compound & case & theory & remark & result \\
\hline
*CCHCHCHC → *CCHCHCC + *H over Cu(111) & - & optB88-vdW//rev-vdW-DF2 & not checked against measurements & reaction energy for separately adsorbed reactants and products 0.66 eV \\
amorphous HfO$_{2}$ with 6.7 OH/nm² & reaction O-H* + Hf(NMe2)4 → O-Hf(NMe2)3* + HNMe2 (Hf(NMe2)4 = tetrakis(dimethylamido)hafnium) at a full inhibitor layer of ethanethiol (bound by EtSH + OH* → C2H5S* + H2O; 3.3 per nm²), less one molecule per cell,, 1.19 nm² of surface per supercell & HSE06-D3(BJ)//r²SCAN+rVV10 & not checked against measurements; one patch of a glass that a learned potential made; the separated products may be too high & reaction energy from the separated reactants to the separated products -1.59 eV \\